DFT results

With PET-OMATPES, in a cluster expansion on structures that the potential relaxed and DFT didn't, we obtain for Heusler FeCo2Si (pair: Co Fe) (remark: or higher) a temperature of full disorder by a learned potential's cluster expansion of 4000 K.

With PET-MAD, in a cluster expansion on structures that the potential relaxed and DFT didn't, we obtain for Al5Cu2Y (space group Immm) (pair: Al Cu) (remark: or higher) a temperature of full disorder by a learned potential's cluster expansion of 4000 K.